First-principles data

a-InGaZnO₄ at a low density of 4.75 g/cm³, In atom (bonded to 5 O at 2.05 to 2.39 Å), pristine, quenched model 7
functional: r2SCAN with semicore states
remark: such values missed their lab check, which had only other elements; a learned potential made the glass
¹¹⁵In C_Q: -175 MHz